DFT results

compound, space group, case, functional, remark, result
TaW3S8, Pmm2, -, PBE+D3(BJ), -, unit-cell edge length a 3.192 Å; lattice parameter b 12.01 Å; c lattice constant 5.534 Å
hexagonal YAuGe, #186, "(11-20) facet, t_film = 4.5 Å", DFT (PBE), -, mean distance to the closest neighbouring atom 2.776 Å; film thickness (nucleus to nucleus) 2.528 Å; minimum interatomic distance 2.695 Å
trigonal HgZn5SeTe5, #156, "Ga_Zn (site 2 of 5), 1-in-15 replacement", HSE06 hybrid DFT, doubtful, net spin magnetic moment per cell 0.500 μB; maximum atom-resolved spin moment 0.125 μB
SnO, -, sheet, DFT (PBEsol), -, ionization potential (IP) 5.45 eV
monoclinic Ge3Si3N8, #9, -, MACE-MPA-0 (machine-learned potential), -, isotropic shear modulus μ (Hill approximation) 100.8 GPa; E_Hill 255.6 GPa; Poisson's ratio νH in the Hill approximation 0.268; empirically estimated Vickers hardness 15.22 GPa
monoclinic MgCdZnO3, #8, -, DFT (PBEsol), -, theoretical lowest direct bandgap 0.816 eV
Y2ScInN4, I4/mmm, "(100) surface, 11.9 Å film", BLYP, doubtful: it includes the strain energy of another functional's geometry, γ_surf 0.63 J/m2
LiMg2, P63/mmc, "(0001) surface, 15.1 Å film", DFT (PBE), -, γ_surf 0.69 J/m2
monoclinic HfPtS4, #10, "2D sheet, N = 2 layers", r2SCAN+rVV10, "doubtful: the cells may differ in a second way, such as a distortion that only some of them made, so their differences needn't come from the stated change", electron affinity χ 5.24 eV
MgCu2-type BaPd2, -, "V_Pd^×, 24-atom simulation cell, Ba-rich chemical potentials", DFT (PBEsol), -, energy of formation 0.70 eV
tetragonal Cd2SiGeAs4, #82, "As_Cd^× (site 1 of 2), 32-atom supercell", PBEsol+D3(BJ), -, theoretical gap between the highest occupied and lowest unoccupied levels 0.000 eV
monoclinic Nb4CN, #11, -, PET-OMat-S (machine-learned potential), -, average volume per atom 14.2 A^3/atom
hexagonal InS, #194, "2D sheet, layer number N = 1", DFT-LDA, -, directionally averaged hole effective mass (harmonic mean) 2.616 m₀
trigonal Ce2YO3, #164, "Gd_Y, 1-in-4 replacement", PET-OMat-S (machine-learned potential), -, energy of substitution 0.14 eV
In2PAs, -, "(11-20)-oriented film, slab thickness ca. 10 Å, Miller indices {110} referred to the underlying cubic lattice", PW91, -, electronic DOS in a window of about ±0.2 eV centered on the Fermi energy 0.552 states/eV per atom
HfZrN2, P4/mmm, -, DFT (PBE), -, electronic DOS in a window of about ±0.2 eV centered on the Fermi energy 0.311 states/eV per atom; mean carrier speed at the Fermi energy 10.17 10⁵ m/s; isotropic shear modulus μ (Hill approximation) 154.1 GPa; E_Hill 386.1 GPa; elastic tensor component C11 463.2 GPa; elastic tensor component C12 211.8 GPa